At the PBEsol level, Pt2RuNb (P4/mmm) shows an electronic DOS in a window of about ±0.4 eV centered on the Fermi energy of 0.575 states/eV per atom.
At the r2SCAN level, the neutral oxygen vacancy in quadruple perovskite Cu3Fe4LuO12 (40 atoms per supercell) (remark: doubtful) shows an electronic DOS in a window of about ±0.4 eV centered on the Fermi energy of 0.244 states/eV per atom, a DOS spin polarization near EF of -1.13 %, a net spin magnetisation per cell of 29.87 μ_B and a maximum local spin moment of 3.697 μ_B.
According to PBEsol, Mg3Y3Au2Al (P31m) has an electronic DOS in a window of about ±0.4 eV centered on the Fermi energy of 0.618 states/eV per atom.
At the HSE06 level, Ga5InSc6 (Immm) shows an electronic DOS in a window of about ±0.4 eV centered on the Fermi energy of 0.421 states/eV per atom.
At the optB88-vdW level, Sc5Te3 (P-31m) shows an electronic DOS in a window of about ±0.4 eV centered on the Fermi energy of 0.919 states/eV per atom.
At the r2SCAN level, La10Sn4O3 (I4/mmm) shows an electronic DOS in a window of about ±0.4 eV centered on the Fermi energy of 0.844 states/eV per atom.
According to r2SCAN, Ta2YN4 (Cmcm) has an electronic DOS in a window of about ±0.4 eV centered on the Fermi energy of 0.150 states/eV per atom.
According to HSE06, potassium incorporated on the strontium sublattice in Al9Y2Sr (R-3m) (1/4 substitution) has an electronic DOS in a window of about ±0.4 eV centered on the Fermi energy of 0.356 states/eV per atom.
At the r2SCAN level, In6Y2La (P6/mmm) shows an electronic DOS in a window of about ±0.4 eV centered on the Fermi energy of 0.442 states/eV per atom.
At the OFR2 level, chromium incorporated on the cobalt sublattice in CoTa2 (I4/mcm) (1/8 substitution) shows an electronic DOS in a window of about ±0.4 eV centered on the Fermi energy of 1.016 states/eV per atom.
According to rVV10, VSe2 (P63/mmc) has an electronic DOS in a window of about ±0.4 eV centered on the Fermi energy of 0.568 states/eV per atom, a DOS spin polarization near EF of -3.64 % and a maximum local spin moment of 0.909 μ_B.
At the MS1 level, In4SbSe3 (I4/mmm) shows an electronic DOS in a window of about ±0.4 eV centered on the Fermi energy of 0.326 states/eV per atom.
According to HSE06, Pt3RhCoLa (Imma) (remark: not the ground state) has an electronic DOS in a window of about ±0.4 eV centered on the Fermi energy of 0.407 states/eV per atom, a DOS spin polarization near EF of -3.48 %, a maximum local spin moment of 2.504 μ_B and a mixing energy relative to LaRh2Pt3 and LaCo2Pt3 in the Cmmm structure of -19.48 meV atom⁻¹.
According to PBEsol, lead incorporated on the vanadium sublattice in A15 V3Ge (Pm-3n) (1/24 substitution) has an electronic DOS in a window of about ±0.4 eV centered on the Fermi energy of 0.955 states/eV per atom.
According to r2SCAN, a neutral Ti-on-Pd antisite in Ti2PdN (R-3m) (28-atom cell) (remark: doubtful: the average over energy may be far from the value at the Fermi level itself, and can even change the other way) has an electronic DOS in a window of about ±0.4 eV centered on the Fermi energy of 0.649 states/eV per atom.
According to rVV10, a neutral Pt vacancy (site 4 of 5) in Pt5S4Se5Te (P3m1) (45-atom cell) has an electronic DOS in a window of about ±0.4 eV centered on the Fermi energy of 0.370 states/eV per atom.
According to AM05, AgSbSeS2 (Cm) has an electronic DOS in a window of about ±0.4 eV centered on the Fermi energy of 0.433 states/eV per atom and a mixing energy relative to AgSbSe3 and AgSbS3 in the C2/m structure of 12.67 meV atom⁻¹.
At the r²SCAN+SOC level, aluminum incorporated on the silicon sublattice (next to 2 Nb, 9 Si and 3 W) in WNb2Si6 (C222) (Al doping level: 16.7%) shows an electronic DOS in a window of about ±0.4 eV centered on the Fermi energy of 0.306 states/eV per atom.
At the MVS level, P substituting for Te (site 2 of 5) in TiPt4Se5Te5 (P3m1) (6.67% P) shows an electronic DOS in a window of about ±0.4 eV centered on the Fermi energy of 0.309 states/eV per atom, a DOS spin polarization near EF of 19.10 % and a maximum local spin moment of 0.194 μ_B.
According to BLYP, neutral boron on the ruthenium site in CoRuLaB2 (I-4m2) (25 atoms per supercell) has an electronic DOS in a window of about ±0.4 eV centered on the Fermi energy of 0.543 states/eV per atom.
At the PBEsol level, TaRuP (Pnma) shows an electronic DOS in a window of about ±0.4 eV centered on the Fermi energy of 0.349 states/eV per atom.
At the PBEsol level, AlY2CaO (P4/mmm) shows an electronic DOS in a window of about ±0.4 eV centered on the Fermi energy of 0.428 states/eV per atom.
At the HSE06 level, gold incorporated on the magnesium sublattice (site 3 of 3) in Sn3Mg4Ba2Ge (C222) (1/12 substitution) shows an electronic DOS in a window of about ±0.4 eV centered on the Fermi energy of 0.262 states/eV per atom.
According to PBEsol, neutral palladium on the silver site in Cu2AgPd3 (P-3m1) (54 atoms per supercell) has an electronic DOS in a window of about ±0.4 eV centered on the Fermi energy of 0.596 states/eV per atom.